Computed values

r2SCAN meta-GGA predicts that Pb$_2$CrTaO$_6$ (R$\bar{3}$, #148) has a volume of 13 Å³/atom. the study of a defect (r2SCAN, against HSE06's band edges) gives the point defect $\mathrm{Vac_{O}}$ in Hf$_2$ZrO$_6$ (P4$_2$/mnm, #136) a formation energy of V_O at midgap in the O-poor limit of -0.13 eV. r2SCAN meta-GGA predicts that V$_4$Mo$_3$Tc (Pmmm, #47) has a mass density of 8.44 g/cm3, an energy above the convex hull of competing phases of 196 meV per atom, a cohesion energy of 5.27 eV/atom and a density of states at the Fermi level of 0.92 per eV per atom. RPBE gives Ti$_4$CuGa$_7$Al$_4$(111) (Immm, #71) a RPBE ΔE$_{ads}$(*H) of -0.36 eV.